{"compound": "overall reaction 2 Ru(CO)₅(g) + 6 SiH₂I₂(g) → Ru₂Si₃(s) + 3 SiI₄(g) + 10 CO(g) + 6 H₂(g)", "method": "ωB97M(2) with measured sublimation enthalpies and rev-vdW-DF2's formation energy of the solid", "remark": "the same calculation in ωB97M-V missed its lab check", "298 K reaction enthalpy [eV]": 1.12}
{"compound": "InAs (space group F-43m) doped with 2.8×10²⁰ cm⁻³ S occupying 1.56% of the As sublattice", "system": "periodically arranged neutral impurities, cell dimensions from r2SCAN+rVV10 for the undoped crystal, no spin-orbit interaction", "method": "r2SCAN meta-GGA", "remark": "the same calculation in HSE06 missed its lab check", "calculated electron-induced band gap change in the pristine host (jellium model, equal carrier density) [eV]": -0.004}